Simulation summary

Compound & System & Functional & Remark & Quadrupole coupling eQVzz/h of ⁷³Ge [MHz] & Net spin on the atom (in its Voronoi cell) [electrons] \\
\hline
α-quartz GeO₂ & F on the O site complexed with Al on the Ge site, charge -1, spin 1/2, about C1 symmetry, nucleus: Ge with 3 O at 1.79 Å, with the most spin & DD-PBE0 on HSE06 geometries & this charge is never the stable one & 16.9 & 0.496 \\